Calculated properties

According to r²SCAN+rVV10, the reaction As-As + H2 → As-H + H-As of one molecule with one As-As bond in amorphous As2Se3 (at one 2.54 Å bond picked for a low transition state, with the attacked As bonded to 2 Se and 1 As, and the leaving As to 2 Se and 1 As at angles of 84° and 99° to the bond) (remark: a learned potential made the glass; other bonds change too; rough, as the saddle's unstable mode wasn't resolved; the gap nearly closes, so one determinant may be unreliable) has a zero-point energy (ZPE) contribution to the transition state energy, referenced to the isolated molecule and the empty glass of 0.08 eV.

At the LAK on r²SCAN geometries level, an In atom (bonded to 5 O at 2.11 to 2.20 Å) in In-Zn-O in the amorphous phase (In:Zn at. ratio 5:1) (quenched structure 3, no defects) (remark: such values missed their lab check, which had only other elements; a learned potential made the glass) shows a C_Q(¹¹⁵In) of 142 MHz.

At the PBE0-D3(BJ) on r²SCAN+rVV10 geometries level, one H2 molecule in a-HfAl2O5 (at one cell's bottleneck, in a ring of 4 Al, 2 Hf and 6 O atoms, centred 1.5 Å from the nearest atom of the undisturbed glass, closest contact H to O 2.08 Å) (remark: not checked against measurements; a learned potential made the glass; for the intact gas, which may also react with the glass) shows a permeation barrier (highest point on the lowest-barrier path through the glass, relative to the free gas) of 1.28 eV and a diffusion activation energy E_D (maximum along the most favourable pathway through the glass, measured from the most stable site) of 0.79 eV.

According to binary-encounter-Bethe (BEB) theory on G0W0 levels//ωB97X-D3(BJ), gaseous Al(OAc)2 (name: bis(acetato)aluminium) (remark: not checked against measurements) has a σ_ion (total, electron impact, 8 eV) of 0.122 Å², a σ_ion (total, electron impact, 10 eV) of 0.486 Å², a σ_ion (total, electron impact, 12 eV) of 0.829 Å², a σ_ion (total, electron impact, 15 eV) of 2.12 Å², a σ_ion (total, electron impact, 20 eV) of 5.57 Å² and a σ_ion (total, electron impact, 30 eV) of 11.2 Å².

According to ωB97X-D3(BJ), gaseous NbF5(thf) (name: pentafluoro(tetrahydrofuran)niobium) has a ZPE of 3.585 eV.

At the LAK on r²SCAN geometries level, a Ga atom (bonded to 4 O at 1.80 to 1.90 Å) (the 2nd highest in coupling of 5 such) in In-Ga-O in the amorphous phase (In:Ga at. ratio 1:2) (quenched structure 6, no defects) (remark: such values missed their lab check; a learned potential made the glass) shows a ⁷¹Ga quadrupolar coupling constant C_Q of 19.9 MHz.

At the HSE06 hybrid DFT level, the oxygen–yttrium complex (O_{i}–Y_{Al}) in α-aluminium oxide (charge -1, spin 1/2, about C1 symmetry, nucleus: O with 2 Al at 1.85 Å, 1 O at 1.86 Å and 1 Y at 2.18 Å, part of the defect, 1.86 Å from the atom with the most spin) (remark: this charge is never the stable one) shows a PAW-sphere p spin population of the atom of 0.377 electrons.

At the HSE06 on r²SCAN geometries level, Na substituting for Zn at an intrinsic stacking fault (ISF) on (111) in zinc(II) sulfide [#216] (charge state -1) (remark: not checked against measurements) shows a dopant segregation energy at the site closest to the fault plane, taken from the side of the polar fault with the lower dopant energy, negative values meaning segregation is favored of -0.029 eV.

At the PBEsol ΔSCF on r²SCAN+rVV10 geometries level, a C atom (in C2H5Zn; bonded to 3 H and C) of the adsorbed product of the step O-H* + ZnEt2 → O-ZnEt* + C2H6 on Si0.5Ge0.5(100) with Si–OH and Ge–H on every dimer, alternating sides along the dimer row (surface concentration Γ = 0.82 nm⁻²) (remark: its lab check passed, but had no case like this; one random arrangement of the alloy; the product may have lower forms) shows a C 1s binding energy (referenced to the vacuum level of the adsorbate-free surface, calibrated to one measured line) of 289.73 eV.

At the LAK on r²SCAN geometries level, a Zn atom (bonded to 4 O; 3.73 Å from the defect) at interstitial H (charge -1; as a hydroxyl; nearest metals Ga at 2.4 Å, Zn at 2.6 Å, Zn at 2.7 Å, Zn at 2.8 Å and Zn at 2.8 Å) in Ga-Zn-O in the amorphous phase (Ga:Zn at. ratio 1:5) (remark: such values missed their lab check; a learned potential made the glass; metals trap two of the electrons, and in HSE06 such forms are almost never as stable as charge +1; includes a lasting rearrangement of the glass) shows a ⁶⁷Zn quadrupole coupling C_Q (eQV_zz/h) of -15.6 MHz.

At the r²SCAN with semicore states level, an O atom (bonded to 3 In and 1 Ga at 1.86 to 2.36 Å) in a-In–Ga–Zn–O with cation ratio In:Ga:Zn = 10:1:1 (quenched structure 5, no defects) (remark: such values missed their lab check; a learned potential made the glass) shows a ¹⁷O C_Q of 2.41 MHz.

According to rev-vdW-DF2, the band of the Hf-O stretch of O bonded to Hf and two Zn (mixed with the symmetric Zn-O stretch of O bonded to Hf and two Zn; one mode per cell) at the reacting site before the step O-HfCl3* + H2O → O-HfCl2(OH)* + HCl (earlier: HfCl4 binds at O-H and loses Cl as HCl) on amorphous InGaZnO4 slab bearing 6.9 OH per square nanometer of surface (computational cell 1.2 nm² in area) (remark: not checked against measurements; one small patch, and a learned potential made the glass; other bonds also changed, which the equation doesn't show) has a per-cell infrared absorption intensity for light polarized normal to the surface of 78 km/mol.

At the PBE0-D3(BJ)//ωB97X-D3(BJ) level, gas-phase dissociative attachment (e + Fe(CO)(NO)2 → CO + Fe(NO)2⁻) (remark: not checked against measurements) shows a thermodynamic threshold (T = 0 K) of -0.44 eV.

According to r2SCAN meta-GGA, an O atom (bonded to 2 In and 1 Ga; 2.90 Å from the defect) at an O vacancy holding one H (charge -1; as H on metal; the missing O was bonded to 3 In; nearest metals In at 1.4 Å, In at 2.2 Å, In at 2.6 Å, In at 3.6 Å and Ga at 3.8 Å) in a-In–Ga–Zn–O with cation ratio In:Ga:Zn = 4:1:1 (remark: not checked against measurements; a learned potential made the glass; metals trap two of the electrons, and in HSE06 such forms are almost never as stable as charge +1; includes a lasting rearrangement of the glass; without the cell's charged background, about 0.2 eV higher per unit of positive charge; with the core hole its sign may differ) has an O 1s binding energy shift in the initial-state approximation, relative to the O mean in the pristine film of 0.53 eV and an initial-state oxygen 1s core-electron binding energy minus that of the same atom without the defect of 0.18 eV.

At the PBEsol on HSE06 geometries level, the titanium–magnesium complex (Ti_{Hf}–Mg_{Hf}) in monoclinic hafnium dioxide [#14] (charge -1, spin 1/2, about C1 symmetry, nucleus: O with 1 Mg at 2.16 Å and 2 Hf at 2.17 to 2.23 Å, with the most spin) (remark: this charge is never the stable one) shows an isotropic hyperfine interaction with the oxygen-17 nucleus of -22.1 MHz, an anisotropic part b of the ¹⁷O hyperfine interaction (A∥ = a_iso + 2b) of -86.6 MHz, an e²qQ/h for ¹⁷O of -9.42 MHz and an atomic spin population (Voronoi partitioning) of 0.592 electrons.

At the r2SCAN meta-GGA level, interstitial F at the Si-terminated NiSi2(111)/Ta-terminated WC-type TaN(0001) coincidence interface (preferred interstitial site, one solute in every 0.88 nm², 7:12 surface cells coincident, 10.9° twist, TaN lattice strained by -1% and -1%) (remark: not checked against measurements; an idealized interface, with no sites tried inside the TaN) shows an energy change on segregation from an interstitial site in bulk NiSi2 (negative if energetically favourable) of -1.90 eV.

According to DD-RSH-CAM, a substitutional vanadium impurity at the titanium site in tetragonal perovskite lead titanium oxide (remark: this method missed its lab check) has a most positive stable charge of 1 e and a lowest charge state that is stable of -1 e.

At the PBEsol on r²SCAN geometries level, Fe migration by the vacancy mechanism in Ti5Si3 [P63/mcm] (on Ti's site, paired with a vacancy of Ti) shows a transition-state iron magnetic moment of 0.9 μ_B.

According to LDA on r²SCAN+rVV10 geometries, a free-standing (011) film of 12 cation layers cut from polar orthorhombic (Pca21) ZrO2 (polar axis c, bare) (remark: not checked against measurements; it may have no barrier to the lower form; only metastable) has a vacuum level on the side the polarization points toward minus that on the opposite side of -2.08 eV.

According to rev-vdW-DF2, interstitial C beneath the N-terminated (10-11) surface of ε-TaN (1.2 C atoms/nm², lowest-energy site 2.15–4.3 Å below the surface) (remark: this method missed its lab check on pure metals; metastable, as a structure with a displaced host atom lies lower) has an E_abs(C) relative to gas-phase CH4 minus 2 H2 (negative = energetically favorable) of 5.23 eV and an E − E(C on surface) of 3.45 eV.

According to r2SCAN meta-GGA, tetragonal (P42/nmc) HfO2 with Mg on 6.25% of the cation sites and compensating vacancies on 3.12% of the O sites (clamped to the polar phase's (111) plane at -2% biaxial strain, in its own lowest orientation, one quasi-random Hf30Mg2O62 cell) (remark: the same calculation in r2SCAN+rVV10 missed its lab check; the tetragonal cell is distorted, and is tetragonal only on average) has a total energy difference with respect to the Pca2_1 ferroelectric film of -4.4 meV per formula unit.

At the r²SCAN+rVV10 on r²SCAN geometries level, an extra Nb atom in amorphous Si3N4 (charge +3, Fermi level at mid-gap, mean over cells' lowest sites) (remark: not checked against measurements; a learned potential made the glass; the guest binds to a flaw of the glass in some cells) shows a solution energy relative to bulk Nb of 2.99 eV and a solution energy relative to an isolated Nb atom of -3.77 eV.

According to HSE06 hybrid DFT, a V_As defect in the vicinity of the interface between HfO2 and the Ga-terminated (001) surface of GaAs (interface 1 (HfO2 on the upper cation-terminated (001) face of GaAs), 4.7 Å into GaAs, bonded to 4 Ga) (remark: one site in one model; not converged with the cell's size; this method missed its lab check; includes rebonding) has a ΔQ between the relaxed geometries of charge states +1 and -1 of 10.8 amu^½ Å.

According to LAK + defect scattering theory, the rearranged defect that replaces one Pd with C in palladium monosilicide [#62] (remark: not checked against measurements; less reliable, as a host atom has left its site) has a Δρ_0,avg/c in the dilute limit of 35.4 μΩ cm per at.%.

At the HSE06 hybrid DFT level, a near-interface Si vacancy in Si4O5N2/Si(001) (1.0 Å from interface 1 into the Si, bonds to 1 O and 3 Si) (remark: one site in one model) shows a total spin magnetic moment (q = +1) of 1 μ_B, a shortest O–Si separation across the vacancy, charge state +1 of 1.72 angstrom and a largest local magnetic moment by Hirshfeld analysis, on Si, charge state +1 of 0.51 μ_B.

According to PW6B95-D3(BJ)//ωB97X-D3(BJ), the reactant adduct in the vapor-phase ligand-exchange step SiHCl2CH3 + Al(CH3)3 → SiCl2(CH3)2 + AlH(CH3)2 (spin singlet) (remark: not checked against measurements) has a H_rel (298 K, separated reactants as zero) of -28.6 kJ/mol.

According to r2SCAN meta-GGA, (111) cleavage through a layer of substitutional Sn on Cu sites in copper [#225] (1 Sn per primitive in-plane unit cell (planar density 18.09 × 10¹⁴ cm⁻²), electrically neutral cell, fracture plane between layers originally 2.06 Å apart) has an energy per unit area to pull the two half-crystals rigidly apart by 2.2 Å of 1.083 J/m^2 and an unrelaxed cleavage energy at full separation of 1.294 J/m^2.

At the r2SCAN meta-GGA level, an O atom (bonded to 3 In and 1 Zn; 3.21 Å from the defect) at an O vacancy with one H 4.2 Å away (charge -1; as H on metal; the missing O was bonded to 2 In and 2 Ga; the metals nearest to the vacant site are In at 1.6 Å, Zn at 1.8 Å, Ga at 1.9 Å, Ga at 3.1 Å and Ga at 3.6 Å) in a-In–Ga–Zn–O with cation ratio In:Ga:Zn = 2:3:1 (remark: not checked against measurements; a learned potential made the glass; it may ionize in a larger cell; metals trap two of the electrons, and in HSE06 such forms are almost never as stable as charge +1; without the cell's charged background, about 0.2 eV higher per unit of positive charge; with the core hole its sign may differ) shows an O 1s binding energy shift in the initial-state approximation, relative to the O mean in the pristine film of -0.54 eV and an initial-state oxygen 1s core-electron binding energy minus that of the same atom without the defect of -0.19 eV.

At the HISS level, interstitial H near the interface of HfO2 on Si(001) (0.2 Å into the Si from interface 1, the upper (001) face of Si against HfO2, bonded to 1 O at charge +1, bonded to 2 Hf at charge -1) (remark: one site in one model; one charge is only metastable; its depth differs with its charge; the same calculation in HSE06 missed its lab check) shows a +1/-1 trap level above the silicon valence band edge of 1.67 eV.

According to RPBE//rev-vdW-DF2, the surface reaction CH3OH* → CH2OH* + H* over Ru(10-15) at a chd coverage of 1.2 per nm² (1.69 nm² cell, chd: 1,3-cyclohexadiene) has a reaction barrier measured from the adsorbed reactant of 0.88 eV and a reverse activation barrier from the separately adsorbed products of 1.05 eV.

At the PBE0-D3(BJ)//ωB97X-D3(BJ) level, the gas-phase ion-pair formation e⁻ + V(NtBu)H3 → V(NtBu)H2⁺ (rearranged) + H⁻ + e⁻ (remark: not checked against measurements; the double hybrid and the other functionals disagree) shows a thermodynamic threshold (T = 0 K) of 7.46 eV.

At the r2SCAN meta-GGA level, the fluorine–beryllium complex (F_{i}–Be_{Si}) in 4H-silicon carbide (4H polytype, charge -1, C1 symmetry, local vibrational mode: the 3rd highest of 5, in a phonon gap) shows a squared amplitude of the normalized mass-weighted eigenvector on a C atom 1.80 Å from the defect Be of 0.35, a mode kinetic energy fraction on the defect Be of 0.24, a squared amplitude of the normalized mass-weighted eigenvector on a C atom 1.84 Å from the defect Be of 0.10, a squared amplitude of the normalized mass-weighted eigenvector on a C atom 1.45 Å from the defect F of 0.03 and an angle between the c axis and the displacement of the defect Be atom of 50 degrees.